DFT results

Cr on the vanadium site (site 2 of 2) in V3Mo8 (C2/m, monoclinic) (1 in 9) was studied in GGA-PBEsol, where its ΔE_sub equals 0.57 eV. O substituting for N (next to 3 Zr) in Zr3Si3N8 (R3) (1 in 16) was studied in r²SCAN, where its ΔE_sub equals -1.54 eV.